DFT results

Q: What does DFT-LDA give for TlSe in No. 140 (remark: doubtful)?
A: The arithmetic mean of the Voigt and Reuss shear moduli is 15.23 GPa, the Young's modulus E in the Hill approximation is 39.90 GPa, the stiffness matrix element C11 is 52.55 GPa, the stiffness matrix element C12 is 22.37 GPa, the stiffness matrix element C13 is 23.31 GPa and the stiffness matrix element C33 is 76.03 GPa.

Task: estimate the DFT (PBEsol) result for IrCoGeSi in No. 4 (remark: doubtful: the average over energy may be far from the value at the Fermi level itself, and can even change the other way).
Answer: DOS within ~0.2 eV of E$_{F}$ 0.307 states/eV per atom